Calculated properties

PET-OMat-S (machine-learned potential) run on W2TeO9 (Cmmm, orthorhombic), -2.4% uniaxial strain along [001] finished: strain energy Es = 15.81 meV/atom, uniaxial stress (tension positive) = -14.27 GPa
PET-OMat-S (machine-learned potential) run on Al3PAs2 (I-4m2, tetragonal), +3.6% uniaxial strain along [001] finished: strain energy Es = 7.210 meV/atom, uniaxial stress (tension positive) = 2.963 GPa
PET-MAD-S 1.6+D3(BJ) (machine-learned potential) run on Al2Ga3As2Sb3 (Imm2, orthorhombic), +1.8% shear strain between [001] and [010] finished: strain energy Es = 1.178 meV/atom, shear component of the stress tensor = 0.799 GPa
PET-OMat-S+D3(BJ) (machine-learned potential) run on CdHgC2O6 (R-3, rhombohedral), +4.5% biaxial strain in the (0001) plane, other dimensions held finished: strain energy Es = 35.21 meV/atom, average in-plane stress (σxx + σyy)/2 (tensile > 0) = 9.161 GPa
MACE-MPA-0 (machine-learned potential) run on MnCaSi (P4/nmm, tetragonal), -0.75% uniaxial strain along [001] (remark: doubtful: it relaxed to a cell whose proportions differ from the given one's by over 8%) finished: strain energy Es = 0.075 meV/atom, uniaxial stress (tension positive) = -0.166 GPa
EAM (force field) run on FeCoPtNi (Pmmm), -0.8% uniaxial strain along [001] finished: strain energy Es = 0.162 meV/atom, uniaxial stress (tension positive) = -0.529 GPa
rigid-ion Morse (force field) run on ordered Mg0.75Zn0.25O (Cmmm, orthorhombic), -2.4% uniaxial strain along [010], other dimensions held finished: strain energy Es = 5.704 meV/atom, uniaxial stress (tension positive) = -8.566 GPa
GGA-PBE run on ordered W0.5Mo0.5O3 (P4mm, tetragonal), -1% biaxial strain in the (001) plane finished: strain energy Es = 3.426 meV/atom, average in-plane stress (σxx + σyy)/2 (tensile > 0) = -3.637 GPa
Stillinger-Weber (force field) run on ordered W0.5Mo0.5S2, sheet, +1% biaxial strain in its plane finished: strain energy Es = 2.487 meV/atom, mean in-plane 2D stress (positive = tensile) = 1.379 N/m
PBE+D3(BJ) run on NbW3S7Se (P3m1, trigonal), +2% biaxial strain in the (0001) plane finished: strain energy Es = 11.54 meV/atom, average in-plane stress (σxx + σyy)/2 (tensile > 0) = 5.141 GPa
LDA run on AlGa4InSb6 (Cm, monoclinic), +3% biaxial strain in the (001) plane, other dimensions held finished: strain energy Es = 18.81 meV/atom, average in-plane stress (σxx + σyy)/2 (tensile > 0) = 3.282 GPa
PET-MAD-S 1.6 (machine-learned potential) run on Ru2NbMo (I4/mmm, tetragonal), +1.8% shear strain between [001] and [110] finished: strain energy Es = 0.656 meV/atom, shear component of the stress tensor = 0.708 GPa
GGA-PBE run on ordered Ni2In1.5Al1.5 (P2/m, monoclinic), +1.2% uniaxial strain along [100] (remark: doubtful) finished: strain energy Es = 1.076 meV/atom
GGA-PBE run on tetragonal ZrO2, +1.5% biaxial strain in the (110) plane finished: strain energy Es = 4.998 meV/atom, average in-plane stress (σxx + σyy)/2 (tensile > 0) = 4.849 GPa
EAM (force field) run on CuAl2 (P-3m1, trigonal), +2% biaxial strain in the (0001) plane, other dimensions held finished: strain energy Es = 9.645 meV/atom, average in-plane stress (σxx + σyy)/2 (tensile > 0) = 5.270 GPa
GGA-PBE run on ordered Ga0.5Al0.5N (P3m1, trigonal), -1.5% biaxial strain in the (0001) plane finished: strain energy Es = 7.048 meV/atom, average in-plane stress (σxx + σyy)/2 (tensile > 0) = -6.752 GPa
PBE+D3 run on PbMgO2, sheet, +3% biaxial strain in its plane finished: strain energy Es = 18.00 meV/atom, mean in-plane 2D stress (positive = tensile) = 2.219 N/m
GGA-PBEsol run on Mg2AsCl (R3m), +3% biaxial strain in the (0001) plane finished: strain energy Es = 10.96 meV/atom, average in-plane stress (σxx + σyy)/2 (tensile > 0) = 2.175 GPa
MACE-MPA-0 (machine-learned potential) run on Al2GaInO6 (R3, rhombohedral), -2.4% biaxial strain in the (10-10) plane finished: strain energy Es = 13.22 meV/atom, average in-plane stress (σxx + σyy)/2 (tensile > 0) = -9.020 GPa
MACE-MPA-0 (machine-learned potential) run on ordered Cd0.25Mg0.75O (Cm, monoclinic), +1.8% shear strain between [010] and [001] finished: strain energy Es = 0.427 meV/atom, shear component of the stress tensor = 0.576 GPa
PET-OMat-S (machine-learned potential) run on Co2NiSi6 (I4/mmm), +1% biaxial strain in the (001) plane finished: strain energy Es = 1.401 meV/atom, average in-plane stress (σxx + σyy)/2 (tensile > 0) = 1.721 GPa
GGA-PBE run on ordered Ge0.75Si0.25 (P-3m1, trigonal), -0.8% uniaxial strain along [0001] finished: strain energy Es = 0.688 meV/atom, uniaxial stress (tension positive) = -1.212 GPa
PET-OMat-S (machine-learned potential) run on CsCl-type FeCo, -1.2% biaxial strain in the (001) plane finished: strain energy Es = 1.922 meV/atom, average in-plane stress (σxx + σyy)/2 (tensile > 0) = -2.203 GPa
PET-OMAD-S (machine-learned potential) run on AlInScN3 (P3m1, trigonal), -3% uniaxial strain along [1-100] finished: strain energy Es = 10.63 meV/atom, uniaxial stress (tension positive) = -10.94 GPa